Calculated properties

formation of Ga(CH$_{2}$)(CH$_{3}$)$_{2}$ and HBr from Ga(CH$_{3}$)$_{3}$ and a free Br atom via gas-phase abstraction
functional: CCSD(T)//ωB97X-D3(BJ)
remark: the same calculation in ωB97M-V missed its lab check on activation energies; the saddle lies below the separated products; its basis overbinds saddles with such heavy atoms, so the barrier is probably too low
doublet TS enthalpy relative to isolated reactants (T = 298 K): 31.4 kJ mol⁻¹

the gas-phase protolysis MoH(CH3O)Cp2 + CH3OH → Mo(CH3O)2Cp2 + H2
functional: PBE0-D3(BJ)//ωB97X-D3(BJ)
remark: the same calculation in ωB97M-V missed its lab check on activation energies
activation enthalpy at 298 K relative to the separated reactants on the singlet surface: 190.8 kJ mol⁻¹